Computed values

crystal & case & method & remark & result \\
\hline
aqueous cleavage of the Si-C bond of SiF3-CH=CH2 (a cluster model of a low-k film, as made or after a plasma) by water & microsolvated by 3 additional waters, in pure water, associative channel & ωB97M-V/SMD//B3LYP-D4 & this method missed its lab check & ΔG(separated reactants → reactant complex) at 25 °C 27.0 kJ/mol; G$_{rel}$ of the 1st TS (forming Si–O bond, 25 °C, zero at separated reactants) 30.8 kJ/mol; Gibbs free energy at 25 °C of adduct intermediate Int1 referenced to the infinitely separated reactants 21.3 kJ/mol; Gibbs energy ΔG of transition state 2 (transfer of hydrogen) relative to the infinitely separated reactants at 25 °C 21.7 kJ/mol; G$_{rel}$ of intermediate 2 (adduct, 25 °C, reference: reactants at infinite separation) 21.6 kJ/mol; Gibbs energy of the third transition state relative to the separated reactants (Si-O forms, Si-C breaks and 2 H transfers, 25 °C) 117.8 kJ/mol \\
the aqueous cleavage of the Si-C bond of Si(OH)3-CF3 (a cluster model of a low-k film, as made or after a plasma) by HF & 3 further explicit waters, etchant at 1 mol/L, associative path & r2SCAN-D4/SMD//B3LYP-D4 & this method missed its lab check & ΔG(separated reactants → reactant complex) at 25 °C 10.8 kJ/mol; G(TS1) − ΣG(isolated reactants) at 25 °C (Si–F bond formation and 2 H transfers) 25.7 kJ/mol; ΔG(separated reactants → intermediate adduct) at 25 °C -4.5 kJ/mol; free energy of the second transition state (Si–C bond breaking, 3 hydrogen transfers) with respect to the isolated reactants at 25 °C 74.3 kJ/mol; free energy of the product complex with respect to the isolated reactants at 25 °C -126.4 kJ/mol \\
the aqueous cleavage of the Zr-O bond of Zr(OH)3-OZr(OH)3 (a cluster model of ZrO2) by acetic acid & 3 further explicit waters, etchant at 1 mol/L, a path on which the metal first binds the new group & ωB97M-V/SMD//B3LYP-D4 & this method missed its lab check; includes the metal's uptake of water; the metal may hold too few waters; forms with a further bridge, which can be much lower, were left out & ΔG(separated reactants → reactant complex) at 25 °C -68.2 kJ/mol; Gibbs free energy of the first transition state (Zr-O bond formation and H transfer) relative to the separated reactants at 25 °C -58.6 kJ/mol; free energy of intermediate 1 (bond not yet cleaved, new ligand other than water bound to the metal) at 25 °C with respect to the separated reactants -117.6 kJ/mol; G$_{rel}$ of intermediate 2 after coordination of a new non-water ligand to the metal and before bond cleavage (25 °C, reference: separated reactants) -79.2 kJ/mol; TS3 free energy vs. free reactants (Zr-O bond rupture, 25 °C) -67.8 kJ/mol; free energy of the product complex with respect to the isolated reactants at 25 °C -78.4 kJ/mol \\
cleavage of the Si–Si bond in the Si cluster model SiF$_3$-SiH$_2$F by aqueous HF$_2$⁻ & with 3 extra explicit water molecules and 1 M etchant, via an associative route & ωB97M-V/C-PCM//B3LYP-D4 & this method missed its lab check & ΔG(separated reactants → reactant complex) at 25 °C 33.9 kJ/mol; Gibbs free energy of the first transition state (Si-O bond formation and H transfer) relative to the separated reactants at 25 °C 36.8 kJ/mol; Gibbs free energy at 25 °C of adduct intermediate Int1 referenced to the infinitely separated reactants -10.2 kJ/mol; Gibbs energy of the second transition state relative to the separated reactants (Si-F forms, Si-O breaks and 3 H transfers, 25 °C) 19.7 kJ/mol; G$_{rel}$ of intermediate 2 (adduct, 25 °C, reference: reactants at infinite separation) -24.9 kJ/mol; G(TS3) − ΣG(isolated reactants) for Si–F bond making with H transfer at 25 °C -4.6 kJ/mol \\
H$_3$O⁺-assisted cleavage of the Y–O bond by HF in water for the Y(OH)F(H$_2$O)-OY(OH)$_2$(H$_2$O) cluster model of Y$_2$O$_3$ & explicit solvation by 3 extra waters, 1 molar etchant in preassociated form, bond from metal to entering group formed first & r2SCAN-D4/SMD//B3LYP-D4 & this method missed its lab check; includes the metal's uptake of water; the metal may hold too few waters; forms with a further bridge, which can be much lower, were left out & ΔG(separated reactants → reactant complex) at 25 °C -190.0 kJ/mol \\
H$_3$O⁺-mediated Cd–S bond hydrolysis in Cd(OH)(H$_2$O)$_2$–SH (CdS cluster model) in aqueous solution & 3 additional explicit water molecules, 1 M etchant, hydrolysis & r2SCAN-D4/SMD//B3LYP-D4 & this method missed its lab check; includes the metal's uptake of water; the metal may hold too few waters & ΔG(separated reactants → reactant complex) at 25 °C -48.6 kJ/mol; Gibbs energy of the transition state relative to the separated reactants (2 Cd-O bonds form and Cd-S breaks, 25 °C) 3.6 kJ/mol; free energy of the product complex with respect to the isolated reactants at 25 °C -9.3 kJ/mol \\
cleavage by H$_3$PO$_4$ in water of the Si-O bond linking Si(OH)$_3$ and OSi(CH$_3$)$_3$ in a cluster model of a silylated oxide or low-k film & with 3 extra explicit water molecules and 1 M etchant, via an associative route & LC-ωPBE-D3(BJ)/SMD//B3LYP-D4 & this method missed its lab check & ΔG(separated reactants → reactant complex) at 25 °C 17.1 kJ/mol; Gibbs free energy at 25 °C of adduct intermediate Int1 referenced to the infinitely separated reactants 62.3 kJ/mol; Gibbs energy ΔG of transition state 2 (transfer of hydrogen) relative to the infinitely separated reactants at 25 °C 67.3 kJ/mol; G$_{rel}$ of intermediate 2 (adduct, 25 °C, reference: reactants at infinite separation) 52.8 kJ/mol; ΔG(separated reactants → H-transfer TS3) at 25 °C 72.5 kJ/mol; Int3 adduct free energy vs. free reactants (25 °C) 73.0 kJ/mol \\
H$_3$O⁺-mediated Sn–O bond hydrolysis in Sn(OH)$_3$–OSn(OH)$_3$ (SnO$_2$ cluster model) in aqueous solution & 4 additional explicit water molecules, 1 M etchant, hydrolysis & LC-ωPBE-D3(BJ)/SMD//B3LYP-D4 & this method missed its lab check; includes the metal's uptake of water; the metal may hold too few waters; forms with a further bridge, which can be much lower, were left out & ΔG(separated reactants → reactant complex) at 25 °C -101.8 kJ/mol; Gibbs energy of the transition state relative to the separated reactants (Sn-O breaks and 2 H transfers, 25 °C) -54.5 kJ/mol; free energy of the product complex with respect to the isolated reactants at 25 °C -89.9 kJ/mol \\
the aqueous cleavage of the Mo-O bond of MoO2(OH)-OMoO2OH (a cluster model of MoO3) by water & 6 further explicit waters, in pure water, hydrolysis & ωB97M-V/SMD//B3LYP-D4 & this method missed its lab check; includes the metal's uptake of water; the metal may hold too few waters; forms with a further bridge, which can be much lower, were left out & ΔG(separated reactants → reactant complex) at 25 °C -25.9 kJ/mol; ΔG$_{TS}$ relative to the free reactants for Mo–O bond scission at 25 °C 22.9 kJ/mol; free energy of the product complex with respect to the isolated reactants at 25 °C -5.6 kJ/mol \\
cleavage of the Si–N bond by aqueous H$_2$PO$_4$⁻ in the Si(CH$_3$)$_3$-NHSiH$_3$ cluster model of SiCN & explicit solvation by 3 extra waters, 1 molar etchant, direct channel, not via an adduct & r2SCAN-D4/SMD//B3LYP-D4 & this method missed its lab check & ΔG(separated reactants → reactant complex) at 25 °C 14.6 kJ/mol; relative free energy of the TS (Si-O formation and Si-N cleavage, separated reactants = 0, 25 °C) 85.0 kJ/mol; free energy of the product complex with respect to the isolated reactants at 25 °C -30.6 kJ/mol \\
the aqueous cleavage of the Sc-N bond of ScCl2(H2O)-NHSc(OH)2(H2O) (a cluster model of ScN) by HCl & 3 further explicit waters, etchant at 1 mol/L, its parts already together, a path on which the metal first binds the new group & LC-ωPBE-D3(BJ)/SMD//B3LYP-D4 & this method missed its lab check; includes the metal's uptake of water; the metal may hold too few waters; forms with a further bridge, which can be much lower, were left out & ΔG(separated reactants → reactant complex) at 25 °C -119.5 kJ/mol; G$_{rel}$ of the 1st TS (forming Sc–Cl bond, 25 °C, zero at separated reactants) -93.6 kJ/mol; ΔG of the intermediate vs. separated reactants (bond intact, new ligand other than H2O on the metal, 25 °C) -140.4 kJ/mol; Gibbs free energy of TS2 (Sc–N bond cleavage with H transfer) relative to the separated reactants at 25 °C -74.3 kJ/mol; free energy of the product complex with respect to the isolated reactants at 25 °C -181.4 kJ/mol \\
aqueous-phase reaction of HF with Si(SiH$_3$)(OH)$_2$-SiH$_3$ (Si cluster model) that breaks the Si-Si bond & with 2 extra explicit water molecules and 1 M etchant, via an associative route & LC-ωPBE-D3(BJ)/SMD//B3LYP-D4 & this method missed its lab check & ΔG(separated reactants → reactant complex) at 25 °C 19.9 kJ/mol; G(TS1) − ΣG(isolated reactants) at 25 °C (Si–F bond formation and 2 H transfers) 62.7 kJ/mol; ΔG(separated reactants → intermediate adduct) at 25 °C 58.8 kJ/mol; Gibbs free energy of TS2 (Si–Si cleavage with 2 H transfers) relative to the separated reactants at 25 °C 99.7 kJ/mol; free energy of the product complex with respect to the isolated reactants at 25 °C -101.5 kJ/mol \\
Si–N bond cleavage in SiF$_3$-NHCH$_3$ (a cluster model of SiCN) by H$_3$PO$_4$ in aqueous solution & with 3 extra explicit water molecules and 1 M etchant, via an associative route & ωB97M-V/C-PCM//B3LYP-D4 & this method missed its lab check & ΔG(separated reactants → reactant complex) at 25 °C 32.0 kJ/mol; Gibbs free energy at 25 °C of adduct intermediate Int1 referenced to the infinitely separated reactants 11.9 kJ/mol; free energy of the second transition state (2 hydrogen transfers) with respect to the isolated reactants at 25 °C 23.0 kJ/mol; G$_{rel}$ of intermediate 2 (adduct, 25 °C, reference: reactants at infinite separation) -47.5 kJ/mol; ΔG(TS3, Si–O formation) vs. separated reactants at 25 °C -28.9 kJ/mol; Int3 adduct free energy vs. free reactants (25 °C) -64.7 kJ/mol \\
acid hydrolysis of the Si-O bond in the Si(CH$_2$Cl)(CH$_3$)$_2$-OSiH$_3$ cluster model of a silylated oxide or low-k film by H$_3$O⁺ in aqueous solution & explicit solvation by 3 extra waters, 1 molar etchant, direct channel, not via an adduct & ωB97M-V/C-PCM//B3LYP-D4 & this method missed its lab check; probably too high, as the hydronium must stay beside the bond & ΔG(separated reactants → reactant complex) at 25 °C 45.2 kJ/mol; Gibbs energy of the transition state relative to the separated reactants (Si-O forming, Si-O breaking and H transfer, 25 °C) 102.8 kJ/mol; free energy of the product complex with respect to the isolated reactants at 25 °C 54.6 kJ/mol \\
reaction Sn(CH$_3$)(OH)$_2$-OSn(OH)$_2$CH$_3$ + H$_3$PO$_4$ (aqueous Sn–O cleavage, tin-oxo resist cluster model) & with 3 extra explicit water molecules and 1 M etchant, route where the new group first attaches to the metal & PBE0-D3(BJ)/SMD//B3LYP-D4 & this method missed its lab check; includes the metal's uptake of water; the metal may hold too few waters; forms with a further bridge, which can be much lower, were left out & ΔG(separated reactants → reactant complex) at 25 °C -44.1 kJ/mol; G$_{rel}$ of the 1st TS (forming Sn–O bond, 25 °C, zero at separated reactants) -10.7 kJ/mol; ΔG of the intermediate vs. separated reactants (bond intact, new ligand other than H2O on the metal, 25 °C) -38.1 kJ/mol \\
the aqueous cleavage of the Si-H bond of SiH2(CH3)-H (a cluster model of hydrogen-rich SiC or SiCO) by OH⁻ & 3 further explicit waters, etchant at 1 mol/L, associative path & PBE0-D3(BJ)/SMD//B3LYP-D4 & this method missed its lab check & ΔG(separated reactants → reactant complex) at 25 °C 27.0 kJ/mol; G$_{rel}$ of the 1st TS (forming Si–O bond, 25 °C, zero at separated reactants) 58.8 kJ/mol; Gibbs free energy at 25 °C of adduct intermediate Int1 referenced to the infinitely separated reactants 53.0 kJ/mol; relative free energy of TS2 at 25 °C (Si-H cleavage, separated reactants taken as zero) 66.1 kJ/mol; Gibbs free energy of the second intermediate (bond cleaved, new group on the central atom) relative to the separated reactants at 25 °C 37.4 kJ/mol; ΔG(separated reactants → H-transfer TS3) at 25 °C 36.4 kJ/mol \\